DFT results

compound & symmetry & case & method & remark & formation energy [eV] \\
\hline
zinc-blende SiGe & F-43m & neutral Ge vacancy, 32-atom cell, Si-rich & DFT-PBE & doubtful: it includes the strain energy of another functional's geometry & 3.5 \\